Computed values

DFT (PBEsol) run on NaLiNb2O6 (No. 146), sheared by +1.5% between the [0001] and [11-20] axes finished: average nearest-neighbour interatomic distance = 1.953 Å, shortest O–X distance (X in the first shell) = 1.873 Å, longest O–X distance (X = first-shell neighbor) = 2.302 Å
DFT (PBEsol) run on rutile-type ZrO2 (P42/mnm), -2.25% biaxial strain in the (001) plane, other dimensions held finished: average nearest-neighbour interatomic distance = 2.052 Å, shortest Zr–X distance (X in the first shell) = 2.052 Å, longest Zr–X distance (X = first-shell neighbor) = 2.080 Å
rev-vdW-DF2 run on SnGeS2, nanosheet finished: average nearest-neighbour interatomic distance = 2.500 Å, out-of-plane distance between the outermost atoms = 8.265 Å, length of lattice vector a = 3.863 Å, unit-cell parameter b = 4.314 Å, average of the 3 shortest interatomic distances from the S site = 2.573 Å
DFT (PBEsol) run on FeCo2NiB4 (No. 6), +2% uniaxial deformation along [010], cell otherwise fixed finished: average nearest-neighbour interatomic distance = 1.959 Å, shortest Co–X distance (X in the first shell) = 2.032 Å, longest Co–X distance (X = first-shell neighbor) = 2.166 Å
DFT-LDA run on NiAuSn8 (No. 21), ε_biax = +2% in the (001) plane, all other strains zero finished: average nearest-neighbour interatomic distance = 2.710 Å, shortest Ni–X distance (X in the first shell) = 2.693 Å, longest Ni–X distance (X = first-shell neighbor) = 2.694 Å
DFT (PBE) run on WS2, nanosheet, +1% in-plane biaxial strain finished: average nearest-neighbour interatomic distance = 2.432 Å, out-of-plane distance between the outermost atoms = 3.471 Å, shortest W–X distance (X in the first shell) = 2.408 Å, longest W–X distance (X = first-shell neighbor) = 2.798 Å
r2SCAN+D3(BJ) run on NbBr4 (No. 12), ε_biax = +4.5% in the (100) plane, all other strains zero finished: average nearest-neighbour interatomic distance = 2.544 Å, shortest Br–X distance (X in the first shell) = 2.465 Å, longest Br–X distance (X = first-shell neighbor) = 2.743 Å
DFT (PBE) run on MnCd3 (No. 123), sheared by +2.25% between the [100] and [001] axes finished: average nearest-neighbour interatomic distance = 2.965 Å, shortest Mn–X distance (X in the first shell) = 2.965 Å, longest Mn–X distance (X = first-shell neighbor) = 3.139 Å
DFT (PBEsol) run on Pd4GeSi3 (No. 6), keeping the Ni4GeSi3 lattice finished: average nearest-neighbour interatomic distance = 2.328 Å, average of the 10 shortest interatomic distances from the Pd site = 2.490 Å
DFT (PBE) run on Pb2ZrTiO6 (No. 123), keeping the Ca2ZrTiO6 lattice finished: average nearest-neighbour interatomic distance = 2.132 Å, average of the 12 shortest interatomic distances from the Pb site = 2.844 Å
DFT (PBE) run on Sc5PtSb3 (No. 193), ε_biax = +3% in the (0001) plane, all other strains zero finished: average nearest-neighbour interatomic distance = 2.923 Å, shortest Sc–X distance (X in the first shell) = 2.771 Å, longest Sc–X distance (X = first-shell neighbor) = 3.199 Å
r2SCAN+rVV10 run on PbCdSe2 (Cm), on the lattice of PbZnSe2 finished: average nearest-neighbour interatomic distance = 2.688 Å, average of the 3 shortest interatomic distances from the Cd site = 2.643 Å
DFT (PBEsol) run on Pb2SSe, nanosheet finished: average nearest-neighbour interatomic distance = 2.721 Å, out-of-plane distance between the outermost atoms = 2.774 Å, length of lattice vector a = 4.250 Å, unit-cell parameter b = 4.252 Å, first-shell ⟨d⟩ at the Pb site = 2.919 Å
DFT (PBEsol) run on Y2CuO4 (No. 139), keeping the Gd2CuO4 lattice finished: average nearest-neighbour interatomic distance = 2.110 Å, average of the 4 shortest interatomic distances from the Y site = 2.246 Å
DFT (r2SCAN) run on PtZnSeTe (No. 123), +2.4% uniaxial deformation along [110], cell otherwise fixed finished: average nearest-neighbour interatomic distance = 2.723 Å, shortest Zn–X distance (X in the first shell) = 2.723 Å, longest Zn–X distance (X = first-shell neighbor) = 2.799 Å
DFT (PBEsol) run on NaBeSb (No. 194), ε_biax = -2.4% in the (0001) plane, all other strains zero finished: average nearest-neighbour interatomic distance = 2.646 Å, shortest Na–X distance (X in the first shell) = 3.271 Å, longest Na–X distance (X = first-shell neighbor) = 3.271 Å
DFT (PBE) run on CsCdF2I (No. 47), ε_biax = +1% in the (001) plane, all other strains zero finished: average nearest-neighbour interatomic distance = 2.679 Å, shortest F–X distance (X in the first shell) = 2.295 Å, longest F–X distance (X = first-shell neighbor) = 2.318 Å
DFT-LDA run on HfSiO4 (No. 65), keeping the HfGeO4 lattice finished: average nearest-neighbour interatomic distance = 1.892 Å, average of the 6 shortest interatomic distances from the Si site = 1.882 Å
DFT (PBE) run on wurtzite AlN, keeping the GaN lattice finished: average nearest-neighbour interatomic distance = 1.963 Å, average of the 4 shortest interatomic distances from the Al site = 1.969 Å
DFT-LDA run on Ba2YGaTe5 (Cmc21), -3.6% uniaxial strain along [001], other dimensions held finished: average nearest-neighbour interatomic distance = 2.889 Å, shortest Ga–X distance (X in the first shell) = 2.569 Å, longest Ga–X distance (X = first-shell neighbor) = 2.695 Å
DFT (r2SCAN) run on TiNi4Al (F-43m), -2.4% biaxial strain in the (001) plane, other dimensions held finished: average nearest-neighbour interatomic distance = 2.404 Å, shortest Ni–X distance (X in the first shell) = 2.269 Å, longest Ni–X distance (X = first-shell neighbor) = 2.306 Å
DFT (PBEsol) run on Pb3Ti2SnO9 (No. 6), ε_biax = +2% in the (001) plane, all other strains zero finished: average nearest-neighbour interatomic distance = 2.033 Å, shortest Ti–X distance (X in the first shell) = 1.772 Å, longest Ti–X distance (X = first-shell neighbor) = 2.282 Å
DFT (PBE) run on Ga2SeS, nanosheet, +2% uniaxial strain along the shortest lattice vector, other dimensions fixed finished: average nearest-neighbour interatomic distance = 2.439 Å, out-of-plane distance between the outermost atoms = 4.715 Å, shortest Se–X distance (X in the first shell) = 2.480 Å, longest Se–X distance (X = first-shell neighbor) = 2.490 Å
DFT (PBEsol) run on CoNi3 (No. 166), -1.5% uniaxial deformation along [0001], cell otherwise fixed finished: average nearest-neighbour interatomic distance = 2.422 Å, shortest Co–X distance (X in the first shell) = 2.417 Å, longest Co–X distance (X = first-shell neighbor) = 2.444 Å
DFT (PBEsol) run on In2BAs3 (No. 156), +1% uniaxial deformation along [0001], cell otherwise fixed finished: average nearest-neighbour interatomic distance = 2.364 Å, shortest In–X distance (X in the first shell) = 2.560 Å, longest In–X distance (X = first-shell neighbor) = 2.640 Å
DFT (PBEsol) run on ReMoO6 (P4212), -3% biaxial strain in the (100) plane, other dimensions held finished: average nearest-neighbour interatomic distance = 1.859 Å, shortest Re–X distance (X in the first shell) = 1.826 Å, longest Re–X distance (X = first-shell neighbor) = 1.881 Å
DFT (PBE) run on InAs (No. 59), keeping the InSb lattice finished: average nearest-neighbour interatomic distance = 3.073 Å, average of the 8 shortest interatomic distances from the As site = 3.212 Å
DFT (PBEsol) run on GeSiO4 (No. 65), sheared by +2.25% between the [001] and [100] axes finished: average nearest-neighbour interatomic distance = 1.806 Å, shortest O–X distance (X in the first shell) = 1.798 Å, longest O–X distance (X = first-shell neighbor) = 1.926 Å
DFT (PBEsol) run on IrSbSe (Pca21), on the lattice of IrSbS finished: average nearest-neighbour interatomic distance = 2.481 Å, average of the 4 shortest interatomic distances from the Se site = 2.490 Å
DFT (PBEsol) run on Mg2Pd3O8 (P63mc), on the lattice of Mg2Ni3O8 finished: average nearest-neighbour interatomic distance = 1.903 Å, average of the 6 shortest interatomic distances from the Pd site = 1.948 Å
DFT (PBEsol) run on HfZrSn2Se8, nanosheet finished: average nearest-neighbour interatomic distance = 2.678 Å, out-of-plane distance between the outermost atoms = 3.192 Å, length of lattice vector a = 3.708 Å, unit-cell parameter b = 13.35 Å, average of the 6 shortest interatomic distances from the Sn site = 2.722 Å
DFT (PBE) run on YReRu2Si2 (Cmmm), +2% uniaxial strain along [100], other dimensions held finished: average nearest-neighbour interatomic distance = 2.573 Å, shortest Re–X distance (X in the first shell) = 2.483 Å, longest Re–X distance (X = first-shell neighbor) = 2.732 Å